Computed values

At the r2SCAN + SOC level, Y3BiO6 (Cmc21) shows a valence spin splitting of 11 meV, a valence spin splitting coefficient α of 0.13 eV Å, a conduction spin splitting of 68 meV and a conduction spin splitting coefficient α of 0.59 eV Å. At the r2SCAN+rVV10 level, Rb2GeO2Se (C2/m, No. 12) shows a formation energy of -1.6 eV/atom. According to r2SCAN+rVV10, FrPd2Cl8 (P2/m, No. 10) has an interband ε2 (3 eV) of 1.5 and an interband ε2 (5 eV) of 2.3. According to hybrid DFT (HSE06), Sr2CeTaO6 (P21/c, No. 14) has a sizes of the largest moments within atomic spheres (Ce) of 0.93 μB. According to r2SCAN+rVV10, gibbsite Al(OH)3 has an electron mass (at 16° from the normal to the bc plane) of 0.49 m_e and an electron mass (across that direction) of 0.47 m_e. At the DFT (r2SCAN) level, Mn4GeSe8 (F-43m, No. 216) shows a formation energy of -0.6 eV/atom. According to r2SCAN+U, Sr2CoGaO5 (Cmc21) has a quadrupole coupling size (Ga) of 23.2 MHz and a highest NQR line (Ga) of 11.7 MHz. According to DFT (r2SCAN), Ba2Pt4InSn (P-3m1, No. 164) has a calculated band gap of 0.0 eV. According to DFT (r2SCAN), Ru2ZrGe (Fm-3m, No. 225) has an elastic constant (C11) of 386 GPa, an elastic constant (C12) of 141 GPa and an elastic constant (C44) of 97.0 GPa. According to DFT (r2SCAN), La2RhB10 (Pbam, No. 55) has a bulk modulus of 190 GPa. At the DFT (r2SCAN) level, Y2GaAl3 (Pmm2) shows a mean Bader basin volume (Y) of 16.7 Å³, a mean Bader basin volume (Ga) of 28.4 Å³ and a mean Bader basin volume (Al) of 21.0 Å³. At the DFT (r2SCAN) level, BaAuAl (P213, No. 198) shows a volume of 29 Å³/atom. At the DFT (r2SCAN) level, Ho5Ni2Bi (I4/mcm, No. 140) shows a formation energy of -0.5 eV/atom. According to r2SCAN+U, Y4MgMn3O12 (P-1, No. 2) has a net magnetic moment of 0.6 μB/atom. At the DFT (r2SCAN) level, NpFe2Si2 (I4/mmm) shows a mean Bader charge (Np) of 1.44 e, a mean Bader charge (Fe) of -0.11 e and a mean Bader charge (Si) of -0.61 e. At the r2SCAN+rVV10 level, Ba2MgBiSb (Cmc21, No. 36) shows an elastic constant (C44) of 14.8 GPa, an elastic constant (C55) of 24.5 GPa and an elastic constant (C66) of 26.3 GPa. According to r2SCAN+U, Mn3V2O8 (I-4, No. 82) has an electron density of states mass of 12 m_e, an effective density of conduction states at 300 K of 1.1e+21 per cm³, a distance to the next conduction band of its spin of 0.01 eV, a distance to the conduction bottom of the other spin of 0.11 eV, a hole mass of 4.3 m_e and a hole density of states mass of 6.6 m_e. At the DFT (r2SCAN) level, SrAu3Sc4O12 (Im-3, No. 204) shows an electrons per atom (filled shells, Au 5d) of 8.7, a band centre from the Fermi level (filled shells, Au 5d) of -3.69 eV, an electrons per atom (filled shells, Sc 3d) of 1.2, a band centre from the Fermi level (filled shells, Sc 3d) of -2.80 eV, an electrons per atom (filled shells, O 2p) of 5.0 and a band centre from the Fermi level (filled shells, O 2p) of -2.38 eV. At the DFT (r2SCAN) level, Ca3Co8B6 (Fmmm, No. 69) shows a colour CIELAB (L*) of 75, a colour CIELAB (a*) of 1, a colour CIELAB (b*) of 5 and a colour CIELAB (C*) of 5. At the DFT (r2SCAN) level, La3ThPa2N6 (C2/m, No. 12) shows a nearest neighbours (Pa–N) of 2.37 Å, a nearest neighbours (Th–N) of 2.51 Å and a nearest neighbours (La–N) of 2.66 Å. According to r2SCAN+rVV10 shifted to the HSE06 gap, CsAgZrSe2S (P21/m, No. 11) has a refractive index at 589 nm (at 24° from a) of 2.66, a refractive index at 589 nm (at 47° from c) of 3.00 and a refractive index at 589 nm (along b) of 3.28. At the DFT (r2SCAN) level, Mn6FeZnN2 (P4/mmm, No. 123) shows an electrons per atom (filled shells, Mn 3d) of 5.6, a band centre from the Fermi level (filled shells, Mn 3d) of -3.25 eV, an electrons per atom (filled shells, Fe 3d) of 6.7, a band centre from the Fermi level (filled shells, Fe 3d) of -2.88 eV, an electrons per atom (filled shells, Zn 3d) of 10 and a band centre from the Fermi level (filled shells, Zn 3d) of -7.54 eV. According to DFT (r2SCAN), Nd2Mn3Sb4S12 (P-1, No. 2) has an electrons per atom (filled shells, S 3p) of 4.8 and a band centre from the valence band top (filled shells, S 3p) of -3.03 eV. At the DFT (r2SCAN) level, Ta5Nb6Sb (Immm, No. 71) shows an electrons per atom (filled shells, Ta 5d) of 4.0, a band centre from the Fermi level (filled shells, Ta 5d) of -1.69 eV, an electrons per atom (filled shells, Nb 4d) of 4.3, a band centre from the Fermi level (filled shells, Nb 4d) of -1.84 eV, an electrons per atom (filled shells, Sb 5s) of 1.4 and a band centre from the Fermi level (filled shells, Sb 5s) of -10.76 eV.